According to DFT-r2SCAN, Ti₄AlSnC₂ (#187) has a bulk modulus B0 of 147 GPa.

According to DFT-r2SCAN, SrPdPt₂ (#166) has a shear modulus G of 56.4 GPa, an elastic modulus (E) of 149 GPa, a ν of 0.32, a mass density of 12.6 g/cc, a bulk modulus of 137 GPa and an A^U of 0.14.

According to DFT-r2SCAN, Sc6PdSb2 (P-62m) has an elastic modulus c11 of 140 GPa, an elastic modulus c12 of 51.5 GPa, an elastic modulus c13 of 56.3 GPa, an elastic modulus c33 of 106 GPa and an elastic modulus c44 of 52.4 GPa.

According to DFT-r2SCAN, CaTa₂F₁₁ (#72) has a Ca 3d contribution to N(EF) in states per eV per Ca atom of 0.004, a Ta 5d contribution to N(EF) in states per eV per Ta atom of 0.33 and a F 2p contribution to N(EF) in states per eV per F atom of 0.015.

According to DFT-r2SCAN, W7Mo (Im-3m) has an imaginary part of the interband dielectric function at 0.5 eV of 18, an imaginary part of the interband dielectric function at 0.75 eV of 28, an imaginary part of the interband dielectric function at 1 eV of 19, an imaginary part of the interband dielectric function at 1.25 eV of 17, an imaginary part of the interband dielectric function at 1.5 eV of 19 and an imaginary part of the interband dielectric function at 2 eV of 26.

According to r²SCAN+rVV10, Cs₂GdErTe₄ (#164) has a dNN(Er–Te) of 3.08 Å, a dNN(Gd–Te) of 3.12 Å and a dNN(Cs–Te) of 3.76 Å.

According to DFT-r2SCAN, HfTi₃Mn₄ (#123) has a Hf 5d contribution to N(EF) in states per eV per Hf atom of 0.73, a Ti 3d contribution to N(EF) in states per eV per Ti atom of 1.02 and a Mn 3d contribution to N(EF) in states per eV per Mn atom of 1.03.

At the r²SCAN+rVV10 level, C₁₀H₉Cl₂NO₃ (#2) shows a hull distance of 439 meV/atom, an E_coh per atom of 4.70 eV/atom and a mass density of 1.66 g/cc.

At the DFT-r2SCAN level, AmBrF (#129) shows a magnitude of the Am spin magnetic moment with spin-orbit coupling of 6.15 μ_B.

At the r²SCAN+U level, MnB₂S₄O₁₆ (#14) shows an atomic volume of 12.2 A^3/atom.

At the DFT-r2SCAN level, In₃Ga₂ (#127) shows an elastic modulus c11 of 57.3 GPa, an elastic modulus c12 of 48.3 GPa, an elastic modulus c13 of 36.7 GPa, an elastic modulus c33 of 55.4 GPa, an elastic modulus c44 of 5.9 GPa and an elastic modulus c66 of 8.4 GPa.

At the r²SCAN+U level, RbMn₄O₈ (#12) shows a spontaneous magnetization of 1.06 T and a degree of spin polarisation at the Fermi energy of 100 %.